Formula & Symmetry & Method & Remark & Formation energy per atom [eV per atom] \\
\hline
rhombohedral Co4SiGe3 & R3 & PBE & doubtful: it includes the strain energy of another functional's geometry & -0.15 \\
monoclinic NbMoS4 & Pm & optB88-vdW & - & -1.17 \\
tetragonal HfMoN2 & P4/mmm & PBEsol & doubtful: it includes the strain energy of another functional's geometry & -1.07 \\
AuCuSn2 & P-31m & MACE-MPA-0 (machine-learned potential) & - & -0.10 \\